[the RPA on the volume (on PBEsol's orbitals)] CsNaTe (No. 129): V_0 (RPA) = 39.64 Å³/atom